Calculations on interstitial F in monoclinic HfO2 in P21/c (in its lowest form at each charge) with r2SCAN (remark: not checked against measurements) yield a relaxation volume (charge -1, Fermi level at the valence band top) of 4.2 Å³, a relaxation volume (charge -1, Fermi level at the conduction band bottom) of 3.3 Å³, a slope of the formation energy with tensile biaxial strain in the (001) plane (charge -1, Fermi level at the valence band top) of -2 meV/% and a slope of the formation energy with tensile strain under uniaxial stress along [100] (charge -1, Fermi level at the valence band top) of -22 meV/%.

With r²SCAN+rVV10 with HSE06 band edges, we obtain for a sodium atom occupying a tungsten lattice site (NaW) in 2H-WS₂ in P6₃/mmc, hexagonal a transition level above valence band (0/-1) of 0.29 eV, a transition level below conduction band (0/-1) of 1.29 eV, a transition level above valence band (-1/-2) of 1.00 eV and a transition level below conduction band (-1/-2) of 0.58 eV.

With ωB97M(2)//PBE0-D3(BJ), we obtain for the gas-phase reaction W(NtBu)2(NMe2)2 → W(NtBu)2H(NMe2) + MeN=CH2 (remark: not checked against measurements) an activation enthalpy at 298 K (one step) of 206.3 kJ/mol.

Calculations on polar orthorhombic (Pca21) ZrO2 with Ba on 3.12% of the cation sites and compensating vacancies on 1.56% of the O sites ((001) film at +2% biaxial strain, one quasi-random Zr31BaO63 cell) with r²SCAN+rVV10 yield a mean Born effective charge of Ba of 2.84 e, a mean Born effective charge of Zr of 5.35 e and a mean Born effective charge of O of -2.68 e.

With HSE06 (relaxed in HSE06), we obtain for an interstitial O₂ molecule in 1:3:2 amorphous In-Ga-Zn oxide (ratio In:Ga:Zn) (averaged over sites neighbouring voids) (remark: a learned potential made the glass; not checked against measurements, and a related check on crystals missed) an effective correlation energy U of 0.12 eV.

Calculations on AlCl₃ adsorbed on F-terminated Si(100)-(2×1) with one F per dimer atom (not dissociated, surface concentration 0.85E14 cm-2) with ωB97M-V//r²SCAN+rVV10 (remark: not checked against measurements; at best metastable, as a reacted form is lower in r2SCAN+rVV10) yield an adsorption energy (against half a free Al2Cl6 molecule) of -0.48 eV.

With ωB97M-V//PBE0-D3(BJ), we obtain for the gas-phase reaction TaCl4(OEt) → TaHCl4 + MeCHO (remark: not checked against measurements) a reaction enthalpy at 298 K of 216.7 kJ/mol, a Gibbs energy of reaction at 298 K and 1 bar of 167 kJ/mol, a Gibbs energy of reaction at 500 K and 1 bar of 131 kJ/mol and a Gibbs energy of reaction at 700 K and 1 bar of 94 kJ/mol.

With rev-vdW-DF2, we obtain for the reaction MoH2Cp2* → MoH2(Cp)* + (Cp)* on Mo(110) precovered with 1.1 (Cp) per nm² (1.75 nm² cell) (remark: this method missed its lab check on clean surfaces' barriers; it may split as it lands; the barrier may be far too high, as the path may not begin at the reactant's lowest pose) an activation barrier from the adsorbed reactant of 0.48 eV.

Calculations on HI adsorbed on bare NiAl(110) (coverage 1.08 per nm², intact) with r²SCAN+rVV10 (remark: at best metastable, as a reacted form is lower in r2SCAN+rVV10) yield a net Bader charge on the adsorbate of -0.18 e and a work function change on adsorption of 0.38 eV.

With PBEsol on HSE06 geometries, we obtain for a vacancy–vacancy defect pair (VO–VIn) in InGaZnO₄ in P2/m, monoclinic (Ga and Zn ordered in rows, charge 0, spin 1/2, on the In site with 6 O at a mean 2.19 Å and the O site with 3 In and 1 Zn at a mean 2.12 Å, about Cs symmetry, nucleus: In with 6 O at 2.09 to 2.26 Å, 2.22 Å from the atom with the most spin, mean of 2 alike) (remark: the isotropic part lacks core polarization) an isotropic ¹¹⁵In hyperfine coupling a of -88.1 MHz and an axial ¹¹⁵In hyperfine coupling b (A∥ = a + 2b) of -1.65 MHz.

With CCSD(T)//ωB97X-D3(BJ), we obtain for the gas-phase electron-impact dissociative ionization Ni(NH₂) + e⁻ → Ni⁺ + NH₂ + 2e⁻ (remark: not checked against measurements; spin-contaminated) a thermochemical threshold energy at 0 K of 10.47 eV.

With ωB97M-V//ωB97X-D3(BJ), we obtain for the gas-phase dissociative electron attachment e⁻ + SiI(OMe) → Si(OMe) + I⁻ (remark: not checked against measurements) a thermochemical threshold energy at 0 K of 0.23 eV.

Calculations on an in-plane S divacancy in free-standing puckered monolayer SnS with HSE06 (remark: the same atoms are lower as another defect; an unsure charge correction; such values missed their lab check) yield a transition level above valence band (+2/0) of 0.84 eV, a transition level below conduction band (+2/0) of 1.39 eV and a transition level relative to the vacuum level (+2/0) of -4.37 eV.

With DD-PBE0 on HSE06 geometries, we obtain for interstitial oxygen (Oᵢ) in baddeleyite (ZrO₂) (charge -1, spin 1/2, about C1 symmetry, nucleus: Zr with 7 O at 2.06 to 2.29 Å, 3.19 Å from the atom with the most spin) (remark: this charge is never the stable one; the sign means little, as η is near 1) a quadrupole coupling eQVzz/h of ⁹¹Zr of -20.9 MHz.

Calculations on L12 ZrIr3 in Pm-3m (averaged over orientations, single crystal with fully diffuse surfaces) with RPBE + a Boltzmann size-effect model (remark: not checked against measurements; its bulk resistivity comes from a calculation that missed its lab check) yield a thin-film resistivity at 295 K (5 nm thick) of 19.6 μΩ cm, a thin-film resistivity at 295 K (10 nm thick) of 15.5 μΩ cm, a thin-film resistivity at 295 K (20 nm thick) of 13.2 μΩ cm and a thin-film resistivity at 295 K (50 nm thick) of 11.9 μΩ cm.

Calculations on the reaction C=C + H2O → C(OH)-CH of one molecule with one C=C bond in C₉₆H₅₄ model of a-C:H at 36 at% H (at one 1.37 Å bond picked for a low product, with the attacked C bonded to 1 H and 2 C, and the double bond's other C to 3 C at angles of 108° and 127° to the bond) with transition-state theory on r²SCAN+rVV10 (remark: not checked against measurements; the glass is a bond-switching model; no tunnelling or back reaction) yield a log10 of the prefactor in s⁻¹ (including the zero-point term, 25 °C) of 10.7, a log10 of the rate constant in s⁻¹ (once the molecule is beside the bond, 400 °C) of -10.5, a log10 of the rate per bond in s⁻¹ (in equilibrium with the gas at 1 bar, 400 °C) of -12.7, a log10 of the prefactor in s⁻¹ (including the zero-point term, 400 °C) of 9.7, a log10 of the rate constant in s⁻¹ (once the molecule is beside the bond, 900 °C) of -2.3 and a log10 of the rate per bond in s⁻¹ (in equilibrium with the gas at 1 bar, 900 °C) of -5.3.

Calculations on the reaction O-H* + Ti(NMe2)4 → O-Ti(NMe2)3* + HNMe2 (Ti(NMe2)4 = tetrakis(dimethylamido)titanium) at a full inhibitor layer of bis(dimethylamino)dimethylsilane (bound by SiMe2(NMe2)2 + H* → SiC4H12N* + C2H7N; 2.1 per nm²) on amorphous SiO₂ with 4.1 OH/nm² (1.45 nm² supercell) with optB88-vdW//r²SCAN+rVV10 (remark: not checked against measurements; an unconfirmed saddle; one patch of a glass that a learned potential made; the slab has a lower form) yield a transition-state energy (relative to the separated reactants) of -0.40 eV, an activation barrier (from the adsorbed state) of 0.57 eV and a shift of the transition-state energy by the inhibitor (inhibited less uninhibited surface, each at its best site) of 1.24 eV.

Calculations on the aqueous conversion of [Co(C3H6NO2)(H2O)4]⁺ (octahedral, quartet, ligand bound by 1 amine N and 1 carboxyl O) to [Co(C3H6NO2)(H2O)5]⁺ (octahedral, quartet, ligand bound by 1 amine N) (balanced by liquid water; ligand, in any protonation state: L-alaninate) with ωB97M-V/SMD//B3LYP-D4 with no outer waters (remark: not checked against measurements) yield a standard Gibbs energy change at 25 °C of 37.9 kJ/mol.

With HSE06 (relaxed in HSE06), we obtain for single hydrogen atom at an oxygen vacancy site in amorphous In-Ga-Zn oxide, cation ratio In:Ga:Zn = 5:1:6 (mean over sites, E_F = E_c, versus ½O₂ and ½H₂) (remark: a learned potential made the glass; not checked against measurements; some of its traps are shallow in r2SCAN, and may ionise in a larger cell) a formation energy (charge -1) of 4.59 eV.

Calculations on an interstitial H₂ molecule in 3:1:2 amorphous In-Ga-Zn oxide (ratio In:Ga:Zn) (averaged over sites neighbouring voids) with HSE06 + transition-state theory with r²SCAN prefactors (remark: a learned potential made the glass; not checked against measurements) yield a log10 of the lowest-barrier hop's rate per second (charge 0, H2 moves to another place, at 100 °C) of -1.1, a log10 of the lowest-barrier hop's rate per second (charge 0, H2 moves to another place, at 250 °C) of 2.7 and a log10 of the lowest-barrier hop's rate per second (charge 0, H2 moves to another place, at 400 °C) of 4.8.

Calculations on an O atom (neighbours Zn at 1.87 Å (which has 4 O), Ga at 1.95 Å (5 O), Zn at 2.07 Å (4 O), In at 2.28 Å (5 O); 2.17 Å from the defect) at an O vacancy (charge +2; the missing O was bonded to 1 In, 1 Ga and 2 Zn; nearest metals Zn at 1.9 Å, Ga at 2.0 Å, In at 2.0 Å, Zn at 2.7 Å and Zn at 3.7 Å) in amorphous 2:1:1 indium-gallium-zinc oxide with HSE06 on r²SCAN geometries (remark: such values missed their lab check; a learned potential made the glass; includes a lasting rearrangement of the glass) yield a quadrupole coupling C_Q of ¹⁷O of -2.39 MHz and a field-gradient asymmetry η of 0.33.

Calculations on a Zn atom (bonded to 3 O; to 4 O without the defect; 1.74 Å from the defect) at an O vacancy (charge 0; the missing O was bonded to 1 In, 1 Ga and 2 Zn; nearest metals Ga at 1.7 Å, Zn at 1.7 Å, In at 1.8 Å, Zn at 2.3 Å and In at 3.4 Å) in amorphous 1:1:2 indium-gallium-zinc oxide with HSE06 on r²SCAN geometries (remark: such values missed their lab check; a learned potential made the glass) yield a quadrupole coupling C_Q of ⁶⁷Zn of -19.3 MHz.

With r²SCAN + T-matrix and Boltzmann transport, we obtain for a lithium substitutional (LiGe) in Ge (net charge: -1, unpaired electrons: 2, free-carrier scattering omitted) (remark: this method missed its lab check on dopants that give free carriers; leaves out scattering by the defect's spin or reorientation; rough, as it's largely extrapolated to long waves; rough, as its electronic state depends on the k-points; rough, as an atom is too loosely held to be harmonic) a lattice thermal conductivity at 300 K (1e21 defects/cm³) of 7.92 W/(m K).

Calculations on an inhibitor layer of pivalic acid (bound by tBuCOOH → C5H9O2* + ½ H2) on clean (111) surface of copper (1.48 nm² supercell) with RPBE//r²SCAN+rVV10 (remark: r2SCAN+rVV10 missed its lab check on layers' densities and losses) yield a reaction energy per added molecule (from 0 to 0.7 per nm²) of 0.20 eV, a reaction energy per added molecule (from 0.7 to 1.3 per nm²) of 0.55 eV, a reaction energy per added molecule (from 1.3 to 2 per nm²) of 0.42 eV, a reaction energy per added molecule (from 2 to 2.7 per nm²) of 0.36 eV, a reaction energy per added molecule (from 2.7 to 3.4 per nm²) of 1.82 eV and a reaction energy per added molecule (from 3.4 to 4 per nm²) of 3.81 eV.

Calculations on Ge replacing Al at the 180° (101̄0) DW in wurtzite-phase AlN (zigzag inversion domain boundary (IDB*), charge state q = +1, one defect per 93 Å² of wall) with r²SCAN+rVV10 (remark: not checked against measurements; uncorrected for its images' field, which can attract the wall) yield a binding energy to the wall (positive if they attract) of 0.017 eV and a size of its energy difference between the two domains of 0.000 eV.

Calculations on TiBr₄* + AlCl₂* → AlBrCl₂* + TiBr₃* on Al₃Ti(110) (Al termination) with r²SCAN+rVV10//rev-vdW-DF2 (remark: the same calculation in rev-vdW-DF2 missed its lab check; may include the slab's own magnetism; the program warned about an electronic state) yield an activation barrier from the separately adsorbed reactants of 0.22 eV.

With ωB97X-D3(BJ), we obtain for gaseous Al(EtCp)Me (name: (ethylcyclopentadienyl)(methyl)aluminium) a shortest Al-C distance (center to ligand) of 1.996 Å, a longest Al-C distance (center to ligand) of 2.396 Å and a C-Al-EtCp angle of 130 degrees.

With HSE06 on r²SCAN geometries, we obtain for an O atom (bonded to 4 In; 2.89 Å from the defect) at an O vacancy holding two H (charge 0; as two H on metals; the missing O was bonded to 4 In; nearest metals In at 2.1 Å, In at 2.2 Å, In at 2.3 Å, In at 2.3 Å and In at 3.4 Å) in amorphous 10:1:1 indium-gallium-zinc oxide (remark: such values missed their lab check; a learned potential made the glass) a quadrupole coupling C_Q of ¹⁷O of 1.38 MHz.

Calculations on interstitial chlorine in amorphous indium gallium zinc oxide (In:Ga:Zn = 5:1:3) (charge -1, as a chloride ion, with Cl bonded to Zn at 2.54 Å, Zn at 2.54 Å, Zn at 2.62 Å, In at 2.93 Å) with r2SCAN (remark: a learned potential made the glass) yield a highest harmonic wavenumber of the defect's atoms, with the host held of 219 cm-1 and a Bader charge of that Cl of -0.69 e.

Calculations on the gas-phase reaction NbMeF4 → NbF4 + Me with r²SCAN-D4//PBE0-D3(BJ) (remark: not checked against measurements) yield a bond dissociation enthalpy at 298 K of 229.8 kJ/mol.

Calculations on the gas-phase reaction InH2Me → InH2 + Me with PBE0-D3(BJ) (remark: not checked against measurements) yield a bond dissociation enthalpy at 298 K of 260.9 kJ/mol and a reaction entropy at 298 K and 1 bar of 138 J/(mol K).

Calculations on the 13 O atoms (those within 4 Å of the defect) at interstitial H (charge -1; as H on metal; nearest metals Ga at 1.6 Å, In at 2.2 Å, Ga at 3.0 Å, Zn at 3.0 Å and Ga at 3.3 Å) in amorphous 2:3:1 indium-gallium-zinc oxide with r2SCAN (remark: not checked against measurements; a learned potential made the glass; usually not the lowest form at this charge; includes a lasting rearrangement of the glass; without the cell's charged background, about 0.2 eV higher per unit of positive charge) yield a mean initial-state O 1s binding-energy shift (relative to the same atoms without the defect) of -0.07 eV.